DFT results

r2SCAN+rVV10 run on Bi4SnCr2 (P-3m1) finished: net moment = 0.00 μB per atom
r2SCAN run on Mn7Ta2Zr4 (R-3m) (remark: the magnetic order is undecided) finished: net moment = 0.21 μB per atom
r2SCAN run on VP (I41md), (107) surface finished: surface energy = 2.34 J/m²
r2SCAN run on MoHf3N6 (Ia-3) finished: density = 9.76 g/cm³, energy above competing phases = 84 meV/atom, cohesive energy = 6.70 eV/atom
r2SCAN run on TiGeRuO6 (Pmn2_1) finished: density = 5.77 g/cm³, energy above competing phases = 52 meV/atom, cohesive energy = 5.61 eV/atom
HSE06 run on K3Mg2Mn4Zn6P9 (Cm) finished: calculated band gap = 1.38 eV
r2SCAN+U run on LaFeF6 (P21/m) finished: energy of formation = -3.54 eV per atom
r2SCAN run on RuGdLa3I5 (P1) (remark: the magnetic order is undecided) finished: largest atomic moment = 7.27 μB, magnetisation = 0.12 T, lead of parallel spins over the best other order = -12 meV per magnetic atom